According to RPBE, the (11-21) surface of TbNiAl (space group P-62m) has a DFT-RPBE adsorption energy E_ads of C of 2.07 eV.

At the r2SCAN+rVV10 level, ReSeS (space group F-43m) shows a density ρ of 8.80 g/cm3, a decomposition energy ΔEd (compound minus competing phases) of -6 meV atom⁻¹ and an E_coh of 5.17 eV/atom.

According to DFT (r2SCAN), lutetium iridium germanide (LuIrGe₂) (space group Immm) has a formation energy of -0.80 eV/atom.

According to DFT (r2SCAN), a (1 0 0) slab of lanthanum aluminum silicide (LaAlSi₃) (space group I4mm) has a surface energy of 0.58 J/m².

At the hybrid DFT (HSE06) level, orthorhombic SnSrO₃ (space group Pnma) shows a calculated band-gap energy of 3.53 eV. Experimentally, it has a band gap of 4.16 eV.

At the VASP (PBEsol) level, P-doped WS₂ (10^18.4 cm⁻³) grown at 650 °C with an anion share of 0.3 (remark: an upper limit) shows a log10 of the compensating charge density in cm⁻³ of 12.

At the VASP (PBE) level, Ge-containing Si(001) at −1% strain in equilibrium with a reservoir of Cl at Δμ = −0.03 eV shows a surface energy σ of 0.359 J/m², a surface stress (mean) of 0.199 N/m, a distance to the nearest boundary in the phase diagram of 0.82 eV and a segregation energy E_seg of -0.0507 eV.

At the r2SCAN+rVV10 level, LiGaSe2 (space group Pna21) shows a magnetic moment of 0.00 μ_B/atom.

According to r2SCAN+rVV10, indium telluride (InTe₂) (space group R-3m) has a magnetic moment of 0.00 μ_B/atom.

At the DFT (r2SCAN) level, sodium tin oxide (Na₂Sn₂O₃) (space group Pmc2₁) shows a magnetic moment of 0.00 μ_B/atom.

According to DFT (PBE), LaThTc3Os (space group C2/m) has a density ρ of 12.13 g/cm3, an E_coh of 6.68 eV/atom and a density of states at the Fermi level of 1.11 per eV per atom.

At the r2SCAN+rVV10 level, L10 PtV shows a largest local moment of 0.86 Bohr magnetons, a magnetization of 0.00 T, a modulus of the electron spin polarization P(EF) of 0.0 % and an energy of the lowest non-ferromagnetic order relative to the ferromagnetic state of -25 meV per magnetic atom.

According to DFT (r2SCAN), intermetallic LaHfTa₅Mo₃ (space group P4/nmm) has a density ρ of 13.00 g/cm3, an E_coh of 6.79 eV/atom and a density of states at the Fermi level of 0.935 per eV per atom.

At the DFT (PBE) level, the −0.5%-strained surface with HO–Si(O)(O)–Si–CCH dimers shows a strain and steric energy penalty of 0.57 eV per dimer and an ionization energy of 4.22 eV.

According to DFT (r2SCAN), Ca2Y3H13 (space group C2/m) has a formation energy of -0.68 eV/atom.

According to r2SCAN+rVV10, CaLuO(BO3) (space group Pnma) has a density ρ of 5.64 g/cm3, a decomposition energy ΔEd (compound minus competing phases) of -6 meV atom⁻¹ and an E_coh of 6.92 eV/atom.